1. copper manganese arsenide [Pnma]: DFT (r2SCAN) magnitude of CQ(Cu) 2.86 MHz, highest Cu NQR frequency 1.45 MHz, EFG tensor eigenvalue Vzz for As 4.82 ×10²¹ V/m², asymmetry parameter η of the As EFG tensor 0.53, magnitude of CQ(As) 36.2 MHz, highest As NQR frequency 18.9 MHz
2. Zr2O [Pnnm]: DFT (r2SCAN) magnitude of CQ(O) 0.721 MHz, highest O NQR frequency 0.193 MHz